First-principles data

DFT (PBEsol) predicts that KAgTe in P4/nmm has a calculated maximum gap around the Fermi energy of 0.725 eV and a calculated ε(lowest unoccupied) − ε(highest occupied) of 0.725 eV.